First-principles data

1. Hg3SnS2Te2 [P4/mmm]: optB86b-vdW near-Fermi-level density of states (DOS, window half-width ≈ 0.2 eV) 0.393 states/eV per atom
2. Ni3 Ru4 [I4/mmm, No. 139]: MACE-MPA-0 (machine-learned potential) elastic modulus C44 153.9 GPa, isotropic Poisson ratio (VRH) 0.281, polycrystalline longitudinal elastic wave velocity vl 6.196 km/s, polycrystalline transverse sound velocity 3.422 km/s, θD from elastic constants 485.0 K
3. Al2 As1 P1 [R3m, No. 160], -1% uniaxial strain along [1-100]: r2SCAN+D3(BJ) elastic strain energy 0.863 meV per atom, longitudinal stress in uniaxial tension (+) or compression (−) -1.289 GPa
4. MoRu9 [P-6m2], -1.5% biaxial strain in the (0001) plane: DFT-PBE near-Fermi-level density of states (DOS, window half-width ≈ 0.2 eV) 0.851 states/eV per atom
5. fcc Au: DFT-PBE near-Fermi-level density of states (DOS, window half-width ≈ 0.2 eV) 0.292 states/eV per atom, mean carrier speed at the Fermi energy 13.30 10⁵ m/s, G_VRH 19.88 GPa, VRH-averaged elastic modulus E 56.94 GPa, elastic modulus C11 155.3 GPa, elastic modulus C12 132.3 GPa; vs experiment: shear modulus 28 GPa (fcc, 293 K), Young's modulus 79 GPa (fcc), C11 186 GPa (single crystal, 298 K, adiabatic), C12 162 GPa (fcc)
6. GaAlP2 [Pmn21]: GFN1-xTB (tight binding) mean atomic volume 21.9 Å³ per atom
7. HgTe [F-43m], at 1 GPa: hybrid DFT (HSE06) calculated bandgap energy 0.00 eV; vs experiment: HgTe (F-43m) at ambient pressure: band gap 0.0 eV (300 K)
8. O4 Si1 Sn1 [Cmmm, No. 65], -0.8% uniaxial strain along [100]: PBE+D3 mean atomic volume 10.2 Å³ per atom